First-principles data

InCo (No. 191) by HISS => calculated VBM–CBM gap 0.00 eV